LDA gives gallium-site mercury (Hg$_{\mathrm{Ga}}$) (site 3 of 5) in In$_3$Ga$_5$TeSe$_7$ (space group P3m1) (1 in every 15 substituted) (remark: doubtful) a net μ$_{spin}$ per cell of 0.000 μB and a highest spin magnetic moment among all atomic sites of 0.000 μB. PET-MAD-S 1.6+D3(BJ) (machine-learned potential) predicts that Cd$_3$HgS$_2$Te$_2$ (space group P3m1) has a mean atomic volume of 29.6 Å³ per atom. LDA gives Ba$_4$Si$_2$Te$_5$S$_3$ (space group P1) an electron effective mass m* of 0.65 m0. r2SCAN+rVV10 gives vanadium-site chromium (Cr$_{\mathrm{V}}$) in VNi$_3$Se$_4$ (space group P-43m) (1 in every 4 substituted) a spin polarization near the Fermi level of -26.58 %, a net μ$_{spin}$ per cell of 10.03 μB and a highest spin magnetic moment among all atomic sites of 1.474 μB.